Computed values

Calculations on Cs₂Mn₄O₉ (I-42d) with PBE+U yield a formation energy from the elements of -1.65 eV per atom. With DFT-PBEsol, we obtain for a sheet of TaWS2Se2 (+1% biaxial strain in its plane) (remark: doubtful) a work function φ of 5.77 eV. With optB88-vdW, we obtain for BrMn₂P (P3m1) a net magnetic moment μ of 0.04 μB per atom. Calculations on CuGaSSe (P3m1) (-1.5% uniaxial strain along [0001]) with DFT-PBEsol yield an a-axis lattice constant of 3.870 Å, a c-axis lattice parameter of 6.208 Å, a ρ of 5.037 g/cc, an average nearest-neighbor distance of 2.291 Å, a minimum distance from Se to its nearest neighbors of 2.334 Å and a longest Se bond length in the first coordination shell of 2.339 Å.